Calculated properties

We ran PBEsol on a (001) superlattice of rutile TiO2 and SiO2 (7 and 1 cation planes in turn, stress-free, space group C2/m, the ideal rutile cell's axes a ≤ b) (remark: the same calculation in PBEsol on the r2SCAN+rVV10 structure missed its lab check) and found that its optical relative permittivity parallel to a is 6.67, its high-frequency dielectric constant along b is 6.67 and its high-frequency dielectric constant along c is 8.01.
We ran PBEsol on SrTiO₃ (perovskite, 8 f.u.) with 1 Al-for-Ti and 1 Ta-for-Ti substitutions (lowest arrangement found, stress-free, space group Pm, pseudocubic axes a ≤ b ≤ c) (remark: the same calculation in PBEsol on the r2SCAN+rVV10 structure missed its lab check) and found that its optical relative permittivity parallel to a is 5.68, its high-frequency dielectric constant along b is 5.68 and its high-frequency dielectric constant along c is 5.85.
We ran PBEsol on r2SCAN+rVV10 geometries on RP-structured Sr₅Ti₄O₁₃ ((001) film at +3% biaxial strain, space group Cmc21, the ideal Ruddlesden-Popper cell's axes a ≤ b) (remark: this method missed its lab check) and found that its optical relative permittivity parallel to a is 5.27, its high-frequency dielectric constant along b is 5.27 and its high-frequency dielectric constant along c is 5.48.
We ran LDA on SrTiO₃ (perovskite, 8 f.u. cell, 4 La in place of Sr, 4 Ga in place of Ti) (one quasi-random cell, stress-free, space group P1, pseudocubic axes a ≤ b ≤ c) (remark: the same calculation in PBEsol on the r2SCAN+rVV10 structure missed its lab check) and found that its optical relative permittivity parallel to a is 5.41, its high-frequency dielectric constant along b is 5.40 and its high-frequency dielectric constant along c is 5.49.
When a (100) superlattice of anatase TiO2 and SnO2 (1 and 1 cation planes in turn, stress-free, space group Pmma, the ideal anatase cell's axes) is calculated with PBEsol on r2SCAN+rVV10 geometries (remark: this method missed its lab check), the optical relative permittivity parallel to a is 5.59, the high-frequency dielectric constant along b is 5.14 and the high-frequency dielectric constant along c is 5.07.
When In-substituted rutile TiO₂ (12-f.u. supercell, 2 In_Ti, 1 oxygen vacancy) (lowest arrangement found, stress-free, space group Pm, the ideal rutile cell's axes a ≤ b) is calculated with PBEsol on r2SCAN+rVV10 geometries (remark: this method missed its lab check; the rutile cell can't hold a distortion that may lower it), the optical relative permittivity parallel to a is 6.14, the high-frequency dielectric constant along b is 6.14 and the high-frequency dielectric constant along c is 6.87.
When Te-substituted anatase TiO₂ (1 Te on Ti sites per 8 formula units) (stress-free, space group Cm, the ideal anatase cell's axes a ≤ b) is calculated with PBEsol (remark: the same calculation in PBEsol on the r2SCAN+rVV10 structure missed its lab check; the gap is narrow, which makes responses unsure), the optical relative permittivity parallel to a is 7.54, the high-frequency dielectric constant along b is 7.49 and the high-frequency dielectric constant along c is 6.77.
We ran PBEsol on r2SCAN+rVV10 geometries on rutile TiO2 with 2 Al for Ti and 1 O vacancy in 16 formula units (lowest arrangement found, (101) film strained 50% of the way to the lattice of SnO2, space group P1, the ideal rutile cell's axes) (remark: this method missed its lab check; the rutile cell can't hold a distortion that may lower it; for one orientation of the dopants) and found that its optical relative permittivity parallel to a is 5.98, its high-frequency dielectric constant along b is 5.99 and its high-frequency dielectric constant along c is 7.47.
When rutile TiO2 with 2 Gd for Ti and 1 O vacancy in 8 formula units (lowest arrangement found, stress-free, space group C2, the ideal rutile cell's axes a ≤ b) is calculated with LDA (remark: the same calculation in PBEsol on the r2SCAN+rVV10 structure missed its lab check), the optical relative permittivity parallel to a is 5.42, the high-frequency dielectric constant along b is 5.42 and the high-frequency dielectric constant along c is 6.00.
When Ruddlesden-Popper Sr3Zr2O7 (stress-free, space group Cmc21, the ideal Ruddlesden-Popper cell's axes a ≤ b) is calculated with PBEsol (remark: the same calculation in PBEsol on the r2SCAN+rVV10 structure missed its lab check), the optical relative permittivity parallel to a is 4.38, the high-frequency dielectric constant along b is 4.38 and the high-frequency dielectric constant along c is 4.32.
When a rock-salt MgO supercell with 2 of its 16 Mg atoms replaced by Be (one quasi-random cell, (001) film clamped to the lattice of VN, space group P1, pseudocubic axes a ≤ b) is calculated with PBEsol on r2SCAN+rVV10 geometries (remark: this method missed its lab check), the optical relative permittivity parallel to a is 3.15, the high-frequency dielectric constant along b is 3.17 and the high-frequency dielectric constant along c is 3.19.
When perovskite BaTiO3 ((110) film at +2% biaxial strain, space group Cm, pseudocubic axes a ≤ b) is calculated with PBEsol on r2SCAN+rVV10 geometries (remark: this method missed its lab check), the optical relative permittivity parallel to a is 5.70, the high-frequency dielectric constant along b is 5.70 and the high-frequency dielectric constant along c is 5.51.
We ran PBEsol on perovskite SrTiO₃ with 3 Ti replaced by Zr in a supercell of 8 formula units (one quasi-random cell, stress-free, space group P1, pseudocubic axes a ≤ b ≤ c) (remark: the same calculation in PBEsol on the r2SCAN+rVV10 structure missed its lab check) and found that its optical relative permittivity parallel to a is 5.34, its high-frequency dielectric constant along b is 5.35 and its high-frequency dielectric constant along c is 5.41.
We ran PBEsol on rutile-structured TiO₂ with Ti-site co-substitution of 2 Al and 2 Ta per 8-f.u. supercell (lowest arrangement found, stress-free, space group Imma, the ideal rutile cell's axes a ≤ b) (remark: the same calculation in PBEsol on the r2SCAN+rVV10 structure missed its lab check) and found that its optical relative permittivity parallel to a is 5.68, its high-frequency dielectric constant along b is 5.68 and its high-frequency dielectric constant along c is 6.71.
When SrSnO₃ (perovskite) ((001) film at +1% biaxial strain, space group Pnma, pseudocubic axes a ≤ b) is calculated with LDA (remark: the same calculation in PBEsol on the r2SCAN+rVV10 structure missed its lab check), the optical relative permittivity parallel to a is 4.44, the high-frequency dielectric constant along b is 4.44 and the high-frequency dielectric constant along c is 4.38.
When TiO₂ in the rutile structure with Al on 1 of the Ti sites and H on 1 of the interstitial sites in 8 formula units (lowest arrangement found, stress-free, space group P1, the ideal rutile cell's axes a ≤ b) is calculated with LDA (remark: the same calculation in PBEsol on the r2SCAN+rVV10 structure missed its lab check), the optical relative permittivity parallel to a is 6.52, the high-frequency dielectric constant along b is 6.62 and the high-frequency dielectric constant along c is 7.57.
We ran LDA on a rock-salt MgO supercell with 4 of its 16 Mg atoms replaced by Be (one quasi-random cell, (111) film clamped to the lattice of VN, space group P1, pseudocubic axes a ≤ b ≤ c) (remark: the same calculation in PBEsol on the r2SCAN+rVV10 structure missed its lab check; for one orientation of the dopants) and found that its optical relative permittivity parallel to a is 3.14, its high-frequency dielectric constant along b is 3.13 and its high-frequency dielectric constant along c is 3.14.
We ran LDA on perovskite SrTiO3 ((110) film clamped to the lattice of SrMoO3, space group Cc, pseudocubic axes a ≤ b) (remark: the same calculation in PBEsol on the r2SCAN+rVV10 structure missed its lab check) and found that its optical relative permittivity parallel to a is 6.24, its high-frequency dielectric constant along b is 6.24 and its high-frequency dielectric constant along c is 5.92.
When SrTiO₃ (perovskite, 4 f.u.) with 1 Al-for-Ti and 1 Nb-for-Ti substitutions (lowest arrangement found, stress-free, space group P4/m, pseudocubic axes a ≤ b ≤ c) is calculated with PBEsol (remark: the same calculation in PBEsol on the r2SCAN+rVV10 structure missed its lab check), the optical relative permittivity parallel to a is 5.48, the high-frequency dielectric constant along b is 5.48 and the high-frequency dielectric constant along c is 5.56.
We ran PBEsol on (Sc, Sb) co-doped anatase TiO₂ (4 Sc_Ti + 4 Sb_Ti in 8 f.u.) (lowest arrangement found, stress-free, space group I-4m2, the ideal anatase cell's axes a ≤ b) (remark: the same calculation in PBEsol on the r2SCAN+rVV10 structure missed its lab check) and found that its optical relative permittivity parallel to a is 4.21, its high-frequency dielectric constant along b is 4.21 and its high-frequency dielectric constant along c is 4.13.
When anatase TiO2 ((101) film at -2% biaxial strain, space group C2/m, the ideal anatase cell's axes) is calculated with PBEsol on r2SCAN+rVV10 geometries (remark: this method missed its lab check), the optical relative permittivity parallel to a is 6.64, the high-frequency dielectric constant along b is 7.04 and the high-frequency dielectric constant along c is 6.20.
When Al-substituted rutile TiO₂ (16-f.u. supercell, 2 Al_Ti, 1 oxygen vacancy) (lowest arrangement found, (110) film at -2% biaxial strain, space group Fmm2, the ideal rutile cell's axes a ≤ b) is calculated with LDA (remark: the same calculation in PBEsol on the r2SCAN+rVV10 structure missed its lab check; the rutile cell can't hold a distortion that may lower it; for one orientation of the dopants), the optical relative permittivity parallel to a is 6.10, the high-frequency dielectric constant along b is 6.10 and the high-frequency dielectric constant along c is 7.47.
We ran PBEsol on r2SCAN+rVV10 geometries on SrTiO₃ (perovskite, 8 f.u.) with 1 Y-for-Ti and 1 Ta-for-Ti substitutions (lowest arrangement found, stress-free, space group P1, pseudocubic axes a ≤ b ≤ c) (remark: this method missed its lab check) and found that its optical relative permittivity parallel to a is 5.47, its high-frequency dielectric constant along b is 5.46 and its high-frequency dielectric constant along c is 5.24.
We ran LDA on anatase TiO2 with 2 La for Ti and 1 O vacancy in 8 formula units (lowest arrangement found, stress-free, space group P1, the ideal anatase cell's axes a ≤ b) (remark: the same calculation in PBEsol on the r2SCAN+rVV10 structure missed its lab check; the anatase cell is probably only metastable; the anatase cell is partly reconstructed) and found that its optical relative permittivity parallel to a is 5.27, its high-frequency dielectric constant along b is 4.93 and its high-frequency dielectric constant along c is 4.99.
We ran LDA on a (111) superlattice composed of the perovskites SrTiO₃ and LaAlO₃ (2 and 2 cation planes in turn, stress-free, space group P1, pseudocubic axes a ≤ b ≤ c) (remark: the same calculation in PBEsol on the r2SCAN+rVV10 structure missed its lab check; functionals give different space groups) and found that its optical relative permittivity parallel to a is 5.27, its high-frequency dielectric constant along b is 5.29 and its high-frequency dielectric constant along c is 5.29.
When LaScO₃ (perovskite) ((001) film at 0% biaxial strain, space group Pnma, pseudocubic axes a ≤ b) is calculated with PBEsol (remark: the same calculation in PBEsol on the r2SCAN+rVV10 structure missed its lab check), the optical relative permittivity parallel to a is 5.13, the high-frequency dielectric constant along b is 4.97 and the high-frequency dielectric constant along c is 5.13.
We ran PBEsol on TiO₂ in the rutile structure with Y on 1 of the Ti sites and Li on 1 of the interstitial sites in 8 formula units (lowest arrangement found, stress-free, space group P1, the ideal rutile cell's axes a ≤ b) (remark: the same calculation in PBEsol on the r2SCAN+rVV10 structure missed its lab check) and found that its optical relative permittivity parallel to a is 5.51, its high-frequency dielectric constant along b is 5.71 and its high-frequency dielectric constant along c is 6.81.
We ran PBEsol on rutile-structured TiO₂ with Ti-site co-substitution of 2 La and 1 W per 8-f.u. supercell (lowest arrangement found, stress-free, space group P1, the ideal rutile cell's axes a ≤ b) (remark: the same calculation in PBEsol on the r2SCAN+rVV10 structure missed its lab check; the rutile cell is partly reconstructed) and found that its optical relative permittivity parallel to a is 5.02, its high-frequency dielectric constant along b is 4.91 and its high-frequency dielectric constant along c is 5.25.
When a (110) SrO/BaO superlattice in the rock-salt structure (3 and 1 cation planes in turn, stress-free, space group Pmmm, pseudocubic axes a ≤ b) is calculated with PBEsol on r2SCAN+rVV10 geometries (remark: this method missed its lab check), the optical relative permittivity parallel to a is 3.98, the high-frequency dielectric constant along b is 3.98 and the high-frequency dielectric constant along c is 4.00.
We ran LDA on rutile TiO2 ((101) film clamped to the lattice of IrO2, space group P21/c, the ideal rutile cell's axes) (remark: the same calculation in PBEsol on the r2SCAN+rVV10 structure missed its lab check) and found that its optical relative permittivity parallel to a is 7.63, its high-frequency dielectric constant along b is 7.36 and its high-frequency dielectric constant along c is 8.83.
We ran PBEsol on TiO₂ (anatase, 8 f.u.) with Be on 1 of the Ti sites and F on 2 of the O sites (lowest arrangement found, stress-free, space group P1, the ideal anatase cell's axes a ≤ b) (remark: the same calculation in PBEsol on the r2SCAN+rVV10 structure missed its lab check) and found that its optical relative permittivity parallel to a is 6.04, its high-frequency dielectric constant along b is 5.51 and its high-frequency dielectric constant along c is 5.43.
When a (110) MgO/CaO superlattice in the rock-salt structure (1 and 1 cation planes in turn, stress-free, space group P4/mmm, pseudocubic axes a ≤ b) is calculated with PBEsol on r2SCAN+rVV10 geometries (remark: this method missed its lab check), the optical relative permittivity parallel to a is 3.71, the high-frequency dielectric constant along b is 3.71 and the high-frequency dielectric constant along c is 3.68.